DFT results

## Hf2SnTiO8 in No. 121
r2SCAN meta-GGA results
formation energy: -3.2 eV/atom

## RbCsCuBr4 in No. 119
r2SCAN meta-GGA results
formation energy: -1.4 eV/atom

## MgZnHfSe4 in No. 12
SevenNet-0 (machine-learned potential) results
formation energy: -1.0 eV/atom

## InGaSe3 in No. 194
DFT (PBEsol) results
remark: doubtful: it includes the strain energy of another functional's geometry
formation energy: -0.4 eV/atom

## ZnSc2GeO6 in P-6m2
r2SCAN meta-GGA results
formation energy: -2.7 eV/atom

## WTaS2Te2 in No. 6
DFT-LDA results
remark: doubtful: it includes the strain energy of another functional's geometry
formation energy: -0.6 eV/atom

## Fe4TeSeO12 in Cmmm
DFT (PBEsol) results
formation energy: -1.1 eV/atom

## Ti2Ni2GeSi in Pmn21
DFT-LDA results
formation energy: -0.8 eV/atom

## TiNbO4 in I-4m2
r2SCAN meta-GGA results
formation energy: -3.0 eV/atom

## YIr5 in P6/mmm
r2SCAN+SOC results
formation energy: -0.3 eV/atom

## ScGa3C3 in P63/mmc
PET-OMat-S (machine-learned potential) results
formation energy: 0.1 eV/atom

## V2CuAl in No. 156
SevenNet-0 (machine-learned potential) results
formation energy: 0.0 eV/atom

## LiSrN in No. 131
TPSS results
remark: doubtful: it includes the strain energy of another functional's geometry
formation energy: -0.5 eV/atom

## 3C-SiC in No. 216
DFT (PBE) results
remark: doubtful: it includes the strain energy of another functional's geometry
formation energy: -0.3 eV/atom
measured: formation enthalpy = -65.3 kJ/mol (β, cubic, 298 K)

## HfNb2CN2 in No. 15
PET-OMat-S (machine-learned potential) results
formation energy: -1.1 eV/atom

## TiNb5N6 in Cmmm
DFT (PBE) results
formation energy: -1.1 eV/atom